Calculated properties

Si–Ge bond oxidation in Si(GeH3)(OH)2-GeH3 (SiGe model cluster) by aqueous HO2⁻, stepwise oxidative pathway, 1 M etchant, 3 added explicit waters by ωB97M-V/SMD//B3LYP-D4 (remark: this method missed its lab check; ωB97M-V's barriers for Ge and SiGe are far above those from measured etch rates) → free energy of activation ΔG_act (25 °C, max. rise from reactants or any prior minimum) 34.1 kJ mol⁻¹, log10 k (Eyring, per bond, k in s⁻¹, 25 °C, 1 M etchant) 6.8, log_10 of the per-bond second-order Eyring rate constant (M⁻¹ s⁻¹) at 25 °C in the dilute limit 9.9
the aqueous cleavage of the Si-N bond of Si(NHSiH3)3-NH2 (a cluster model of silicon nitride) by water (helped by NH4⁺), 3 further explicit waters, etchant at 1 mol/L, associative path by ωB97M-V/SMD//B3LYP-D4 (remark: this method missed its lab check; the vibrations don't confirm a saddle; ωB97M-V's Si-N barriers are far below those from measured etch rates) → free energy of activation ΔG_act (25 °C, max. rise from reactants or any prior minimum) 56.4 kJ mol⁻¹, log10 k (Eyring, per bond, k in s⁻¹, 25 °C, 1 M etchant) 2.9, log_10 of the per-bond second-order Eyring rate constant (M⁻¹ s⁻¹) at 25 °C in the dilute limit 2.9
Si–O scission (cluster: Si(CH3)(OH)2-OSiH3, model for: low-k OSG, etchant: HF, solvent: water), plus 3 explicit H2O, etchant conc. 1 M, proceeding associatively by PBE0-D3(BJ)/SMD//B3LYP-D4 (remark: this method missed its lab check) → free energy of activation ΔG_act (25 °C, max. rise from reactants or any prior minimum) 73.4 kJ mol⁻¹, log10 k (Eyring, per bond, k in s⁻¹, 25 °C, 1 M etchant) -0.1
the aqueous cleavage of the Si-O bond of Si(NH2)3-OSiH3 (a cluster model of silicon oxynitride) by HF with H3O⁺, 3 further explicit waters, etchant at 1 mol/L, its parts already together, an alternative to the lowest path found, associative path by LC-ωPBE-D3(BJ)/SMD//B3LYP-D4 (remark: this method missed its lab check) → free energy of activation ΔG_act (25 °C, max. rise from reactants or any prior minimum) 104.1 kJ mol⁻¹